Simulation summary

| Compound | Case | Theory | Remark | log10[uptake rate on Ru(0001) / uptake rate on SiOCH] at 150 °C |
|---|---|---|---|---|
| Ru(0001) (bare) versus SiOCH, represented by methylated amorphous SiO₂ with 2.8 Si–CH₃ and 1.4 OH per nm² | initial uptake of tricarbonyl(trimethylenemethane)ruthenium after the inhibitor 1-hexyne (100 Pa; a full layer wherever it stays), partial pressure of the precursor: 10 Pa | transition-state theory on rev-vdW-DF2//r2SCAN+rVV10 (no better than guessing on published processes) | this method missed its lab check on sticking probabilities; first steps on ideal surfaces, not a film's selectivity; one patch of a glass that a learned potential made; the slab may have a lower form; this approach missed its lab check on selectivity; uptake on Ru(0001) may be too low; uptake on SiOCH may be too low | -87.9 |